When KOsTeO6 [P312] is calculated with r2SCAN shifted to the HSE06 gap, the no(589 nm) is 2.53 and the refractive index for 589 nm light polarised parallel to the c-axis is 1.86.

We ran DFT-r2SCAN on tetragonal SrLaMg2Ni [#123] and found that its 5d-projected electron count per La site in the occupied bands is 3.1, its EF-referenced center of mass of the occupied La 5d partial DOS is -1.75 eV, its 4f-projected electron count per La site in the occupied bands is 0.2, its EF-referenced center of mass of the occupied La 4f partial DOS is -1.53 eV, its 3d-projected electron count per Ni site in the occupied bands is 9.0 and its EF-referenced center of mass of the occupied Ni 3d partial DOS is -2.26 eV.